First-principles data

Q: What does PET-OMat-S (machine-learned potential) give for UCo5Si3 [P4/mmm]?
A: The bulk modulus B is 162 GPa.

Q: What does optB86b-vdW give for Lu2SiSe [R-3m]?
A: The near-Fermi-level density of states (DOS, window half-width ≈ 0.2 eV) is 0.212 states/eV per atom and the mean Fermi speed is 5.201 10⁵ m/s.

Q: What does EAM (force field) give for Fe2AgMg3 [P4/mmm]?
A: The bulk modulus B is 98 GPa.

Task: estimate the DFT-PBEsol result for Pd3Si [Pm-3m] (on the lattice of Ni3Si).
Answer: elastic stiffness c44 320.5 GPa, polycrystalline Poisson's ratio ν (Hill average) 0.363, polycrystalline longitudinal sound velocity 8.768 km/s, polycrystalline transverse sound velocity 4.063 km/s and Θ_D (elastic) 624.9 K

Q: What does DFT-r2SCAN give for Hf4ZrBN4 [I4/m]?
A: The formation energy per atom is -1.8 eV atom⁻¹.

Task: estimate the r2SCAN+rVV10 result for Co4RuNi [P-6m2].
Answer: calculated bandgap 0.0 eV

Q: What does DFT-r2SCAN give for Ti5Cu3Ga2 [P3m1]?
A: The average volume per atom is 15 Å³ per atom.

Task: estimate the DFT-PBEsol result for Co2Ni2IrAl5 [P2/m].
Answer: net magnetic moment μ 0.1 Bohr magnetons per atom

Q: What does PBEsol+DMFT give for CoSn [Pm-3m] (on the lattice of CoAl)?
A: The highest long-lived on-site d-electron moment in the paramagnetic (PM) phase is 0.129 μ_B, the maximum instantaneous local moment of a d shell is 1.208 μ_B and the effective mass enhancement is 1.283.

Task: estimate the DFT-r2SCAN result for TiPd2 [I4/mmm] (-1.5% uniaxial strain along [100]).
Answer: c-axis length 8.661 Å, crystallographic density D_x 9.422 g cm⁻³, mean NN distance 2.677 Å, smallest first-neighbour distance of palladium 2.677 Å, maximum first-shell bond length around palladium 3.316 Å and ⟨ε_⊥⟩ 0.868 %
Experimentally, unstrained TiPd2 (MoSi2 type, I4/mmm) has a = 3.24, c = 8.48 Å.

Task: estimate the WC result for CuInSTe [R3m] (remark: doubtful).
Answer: mean Fermi speed 3.636 10⁵ m/s

Q: What does DFT-HSE06 give for Ga2STe2 [Imm2] (+0.75% biaxial strain in the (100) plane)?
A: The calculated bandgap is 2.4 eV.